First-principles data

compound & system & functional & remark & ionization energy [eV] \\
\hline
WS2 & sheet & DFT-PBE & - & 5.63 \\
VOBrI & two-dimensional (2D) nanosheet, using the NbOBrI cell parameters & DFT-PBE & - & 5.46 \\
GaSb3SeTe5 & two-dimensional (2D) nanosheet & DFT (LDA) & doubtful & 5.05 \\
ordered W0.5Mo0.5O3 & two-dimensional (2D) nanosheet & DFT-PBEsol & doubtful & 8.72 \\
ZnSnSe2 & two-dimensional (2D) nanosheet, using the SnZnS2 cell parameters & DFT-PBE & doubtful & 4.62 \\
NiClBr & two-dimensional (2D) nanosheet & DFT-PBEsol & doubtful & 5.74 \\
SnS & two-dimensional (2D) nanosheet, uniaxially strained by +0.8% along a shortest lattice vector & DFT (LDA) & - & 4.82 \\
InS & two-dimensional (2D) nanosheet, +1.5% equibiaxial in-plane strain & MS2 & - & 6.49 \\
SnPbO2 & two-dimensional (2D) nanosheet & DFT-r2SCAN & doubtful & 6.06 \\
GaS & two-dimensional (2D) nanosheet & DFT-PBE & - & 6.19 \\
Bi2MnTe4 & two-dimensional (2D) nanosheet & DFT-PBE & - & 4.63 \\
ZrS2 & two-dimensional (2D) nanosheet, uniaxially strained by +1.5% along a shortest lattice vector & DFT (LDA) & - & 6.55 \\